Calculated properties

[r2SCAN meta-GGA] amorphous InGaZnO4, In atom (bonded to 4 O and 1 H; to 4 O without the defect; 2.16 Å from the defect) at an O vacancy holding one H (charge -1; as H on metal; the missing O was bonded to 2 In and 1 Ga; nearest metals In at 1.9 Å, In at 2.5 Å, Ga at 3.1 Å, Ga at 3.7 Å and Ga at 3.8 Å) (remark: such values missed their lab check, which had only other elements; a learned potential made the glass; it may ionize in a larger cell; metals trap two of the electrons, and in HSE06 such forms are almost never as stable as charge +1): ¹¹⁵In C_Q = 306 MHz, electric-field-gradient (EFG) asymmetry η = 0.67